First-principles data

reactant complex of the gas-phase ligand exchange Ru(Me-amd)2(CO)2 + BH3 → RuH(Me-amd)(CO)2 + BH2N(C(CH3)(NCH3))(CH3), singlet; Me-amd: N,N'-dimethylacetamidinate / ωB97M-V//ωB97X-D3(BJ) (remark: not checked against measurements) / enthalpy at 298 K relative to the separated reactants -129.7 kJ/mol
the product complex of the gas-phase ligand exchange ZrCl4 + Al(C2H5)3 → Zr(C2H5)Cl3 + Al(C2H5)2Cl, singlet / ωB97M-V//ωB97X-D3(BJ) (remark: not checked against measurements) / enthalpy at 298 K relative to the separated reactants -92.3 kJ/mol
reactant complex of the gas-phase reaction Si(CH3)2(N(CH3)2)2 + HOSiH2OSiH2OH → Si(CH3)2(N(CH3)2)(OSiH2OSiH2OH) + HN(CH3)2, singlet; path: proton relay through the neighboring OH; second reactant: a molecular model of a pair of neighbouring silanols; surface modeled: silica / r2SCAN-D4//ωB97X-D3(BJ) (remark: not checked against measurements) / enthalpy at 298 K relative to the separated reactants -66.9 kJ/mol
reactant-side complex on the gas-phase abstraction pathway from WOF4 + H to WOF3 + HF, doublet state / PBE0-D3(BJ)//ωB97X-D3(BJ) (remark: not checked against measurements; strong spin-orbit coupling is left out) / enthalpy at 298 K relative to the separated reactants 0.5 kJ/mol
gas-phase adduct of MoF5 with HCl preceding protonolysis to MoClF4 and HF, doublet state / ωB97M-V//ωB97X-D3(BJ) (remark: not checked against measurements) / enthalpy at 298 K relative to the separated reactants -25.4 kJ/mol
pre-reactive complex of the abstraction RhCl(CO)2 + SiCl3 → Rh(CO)2 + SiCl4 in the gas phase, doublet state / ωB97M-V//ωB97X-D3(BJ) (remark: not checked against measurements) / enthalpy at 298 K relative to the separated reactants -187.3 kJ/mol
the reactant complex of the gas-phase reaction Al(CH3CH(CH3)O)(CH3)2 + Si(OOH)(OSiH3)3 → Al(OOSi(OSiH3)3)(CH3)2 + CH3CH(CH3)OH, singlet; second reactant: a molecular model of a hydroperoxide; surface modeled: silica / PBE0-D3(BJ)//ωB97X-D3(BJ) (remark: not checked against measurements) / enthalpy at 298 K relative to the separated reactants -109.5 kJ/mol
product complex of the gas-phase ligand exchange TaF5 + Al(N(CH3)2)3 → Ta(N(CH3)2)F4 + Al(N(CH3)2)2F, singlet state / r2SCAN-D4//ωB97X-D3(BJ) (remark: not checked against measurements) / enthalpy at 298 K relative to the separated reactants -239.7 kJ/mol
the product complex of the gas-phase ligand exchange RhCl3 + Al(CH3)3 → Rh(CH3)Cl2 + Al(CH3)2Cl, singlet / r2SCAN-D4//ωB97X-D3(BJ) (remark: not checked against measurements; a ground state's spin is unsure) / enthalpy at 298 K relative to the separated reactants -351.3 kJ/mol
complex of RuF4 with SiH3F produced in the gas-phase abstraction reaction between RuF5 and SiH3, quintet / PBE0-D3(BJ)//ωB97X-D3(BJ) (remark: not checked against measurements) / enthalpy at 298 K relative to the separated reactants -398.3 kJ/mol
the reactant complex of the gas-phase ligand exchange SiCl(CH3)3 + Al(CH3)3 → Si(CH3)4 + Al(CH3)2Cl, singlet / PW6B95-D3(BJ)//ωB97X-D3(BJ) (remark: not checked against measurements) / enthalpy at 298 K relative to the separated reactants -37.0 kJ/mol
the reactant complex of the gas-phase abstraction RhCl3 + CH3 → RhCl2 + CH3Cl, doublet / r2SCAN-D4//ωB97X-D3(BJ) (remark: not checked against measurements; a ground state's spin is unsure) / enthalpy at 298 K relative to the separated reactants -230.1 kJ/mol
prereaction complex for the ligand exchange CuCl(g) + Si2H6(g) → CuH(g) + SiH3SiH2Cl(g), singlet state / ωB97M-V//ωB97X-D3(BJ) (remark: not checked against measurements) / enthalpy at 298 K relative to the separated reactants -101.1 kJ/mol
prereaction complex for the ligand exchange WF6(g) + AlH3(g) → WHF5(g) + AlH2F(g), singlet state / PBE0-D3(BJ)//ωB97X-D3(BJ) (remark: not checked against measurements) / enthalpy at 298 K relative to the separated reactants -16.9 kJ/mol
reactant complex of the gas-phase reaction Hf(CH3O)3Cp + SiH(NH2)3 → HfH(CH3O)3 + Si(NH2)3(cyclo[CHCHCHCHCH]), singlet; second reactant: a molecular model of a hydride on nitride; surface modeled: silicon nitride / r2SCAN-D4//ωB97X-D3(BJ) (remark: not checked against measurements) / enthalpy at 298 K relative to the separated reactants -36.0 kJ/mol
intermediate in the gas-phase formation of RhH(SiH3)Cl3 from RhCl3 and SiH4 via oxidative addition, on the singlet surface, new bonds made with the old ones still present / ωB97M-V//ωB97X-D3(BJ) (remark: not checked against measurements; a ground state's spin is unsure) / enthalpy at 298 K relative to the separated reactants -62.2 kJ/mol